Calculated properties

AuSbPF (P3m1)
functional: PBE+D3(BJ)
a: 4.121 Å
c: 5.987 Å
theoretical density: 6.951 g/cm3
average distance from each atom to its closest neighbor: 2.392 Å

S2 Se2 Sn1 Zr1 (No. 10), -1.5% isotropic strain within the (100) plane
functional: PBE+D3(BJ)
D(E) averaged from about 0.2 eV below to about 0.2 eV above EF: 0.176 states/eV per atom
total energy per atom referenced to zero strain: 4.032 meV per atom
mean in-plane normal stress in the tension-positive convention: -1.796 GPa

Cr1 Hf2 N3 (No. 164)
functional: PBE+rVV10L
magnetic moment per atom: 0.3 μB per atom

Nb4AsP3 (Cm)
functional: LDA
a: 11.79 Å
unit-cell edge length b: 3.317 Å
c: 6.696 Å
theoretical density: 7.137 g/cm3
average distance from each atom to its closest neighbor: 2.516 Å
β (conventional cell): 106.5 deg